Computed values

## Pb2MnPuO6 (C2/m)
r2SCAN+U results
electron mass (at 24° from [101]): 4.7 m_e
electron mass (along b): 6.2 m_e
electron mass (at 8° from [10−1]): 9.3 m_e

## Na3ZrF7 (Cm)
DFT-r2SCAN results
electron mass (at 16° from c): 28 m_e
electron mass (along b): 40 m_e
electron mass (at 16° from the normal to the bc plane): 45 m_e

## ordered Mg0.5Cd0.5S (I-42d)
DFT-r2SCAN results
electron mass (in the ab plane): 0.25 m_e
electron mass (along c): 0.26 m_e

## Li2NpPuBr8 (P-1)
r2SCAN+rVV10 results
electron mass (at 2° from c): 6.2 m_e

## RbTlFeCl4 (P-1)
r2SCAN+U+rVV10 results
electron mass (at 12° from [110]): 33 m_e

## AgCrO2F2 (P21/m)
r2SCAN+U results
electron mass (at 6° from the normal to the ab plane): 3.5 m_e
electron mass (along b): 7.7 m_e
electron mass (at 6° from a): 11 m_e

## CuAuGa2O4 (P-6m2)
DFT-r2SCAN results
electron mass (in the ab plane): 0.56 m_e
electron mass (along c): 0.35 m_e

## RbSeO2Cl (P21/m)
DFT-r2SCAN results
electron mass (along a): 0.22 m_e
electron mass (along b): 5.4 m_e

## CuCoCrO4 (P4122)
r2SCAN+U results
electron mass (in the ab plane): 6.5 m_e
electron mass (along c): 2.8 m_e

## Ba3Sr3Bi2N2 (P63/mmc)
r2SCAN+rVV10 results
electron mass (in the ab plane): 0.60 m_e
electron mass (along c): 0.41 m_e

## ordered Cd0.5Zn0.5Te0.5Se0.5 (R3m)
r2SCAN+rVV10 results
electron mass (in the ab plane): 0.12 m_e
electron mass (along c): 0.11 m_e

## C20H24N4O6 (P-1)
r2SCAN+rVV10 results
electron mass (at 2° from [1−10]): 7.8 m_e

## C12H11CuIN3O (P-1)
r2SCAN+rVV10 results
electron mass (at 21° from c): 3.8 m_e
electron mass (at 21° from b): 7.4 m_e
electron mass (at 5° from the normal to the bc plane): 15 m_e

## AlSe (aluminum monoselenide) (P63/mmc)
r2SCAN+rVV10 results
electron mass (in the ab plane): 0.47 m_e
electron mass (along c): 0.52 m_e

## Li2MnHf2Se6 (C2/m)
DFT-r2SCAN results
electron mass (along b): 0.49 m_e
electron mass (at 16° from the normal to the bc plane): 0.64 m_e
electron mass (at 16° from c): 1.4 m_e

## CaSnSeS (Pmm2)
r2SCAN+rVV10 results
electron mass (along c): 0.11 m_e
electron mass (along a): 0.22 m_e
electron mass (along b): 0.27 m_e

## K2NiVS4 (Fddd)
r2SCAN+rVV10 results
electron mass (along a): 3.9 m_e
electron mass (along b): 16 m_e

## CaAcTcN4 (P21/m)
DFT-r2SCAN results
electron mass (along b): 0.83 m_e
electron mass (along c): 1.4 m_e
electron mass (normal to the bc plane): 3.0 m_e

## Ca2La3Si3O13 (P63/m)
DFT-r2SCAN results
electron mass (in the ab plane): 34 m_e
electron mass (along c): 2.8 m_e

## FeCrF6 (R-3)
r2SCAN+U results
electron mass (in the ab plane): 5.1 m_e
electron mass (along c): 4.0 m_e

## TaVBr6 (P-31m)
r2SCAN+U+rVV10 results
electron mass (in the ab plane): 4.6 m_e
electron mass (along c): 3.6 m_e

## AlNbVO6 (P42nm)
r2SCAN+U results
electron mass (in the ab plane): 7.0 m_e
electron mass (along c): 19 m_e

## NaTa3O8 (Ibam)
DFT-r2SCAN results
electron mass (along a): 0.59 m_e
electron mass (along c): 1.8 m_e
electron mass (along b): 2.9 m_e

## C14H30N8O4Pt (P-1)
r2SCAN+rVV10 results
electron mass (at 5° from [1−1−1]): 0.63 m_e
electron mass (at 24° from the normal to the bc plane): 5.2 m_e
electron mass (at 17° from [01−1]): 24 m_e

## Cd2ZnO3 (Imm2)
DFT-r2SCAN results
electron mass (along b): 0.078 m_e
electron mass (along a): 0.086 m_e
electron mass (along c): 0.086 m_e

## Er2WO6 (P2/c)
DFT-r2SCAN results
electron mass (at 14° from a): 3.2 m_e
electron mass (at 14° from the normal to the ab plane): 6.2 m_e
electron mass (along b): 8.7 m_e

## I2BrCl (Cmc21)
r2SCAN+rVV10 results
electron mass (along c): 0.46 m_e
electron mass (along b): 3.5 m_e
electron mass (along a): 11 m_e

## TlCuHfSe3 (Cmcm)
DFT-r2SCAN results
electron mass (along a): 0.24 m_e
electron mass (along c): 2.7 m_e
electron mass (along b): 4.3 m_e

## LiAg5Br2Cl4 (Amm2)
r2SCAN+rVV10 results
electron mass (along a): 0.29 m_e
electron mass (along b): 0.34 m_e
electron mass (along c): 0.35 m_e

## Na6MgS4 (P63mc)
DFT-r2SCAN results
electron mass (in the ab plane): 0.31 m_e
electron mass (along c): 0.34 m_e

## NaEr(SO4)2 (P21/m)
DFT-r2SCAN results
electron mass (along b): 0.99 m_e
electron mass (along a): 3.8 m_e

## C13H10Cl2N2PdS (P-1)
r2SCAN+rVV10 results
electron mass (at 27° from a): 14 m_e
electron mass (at 4° from [101]): 44 m_e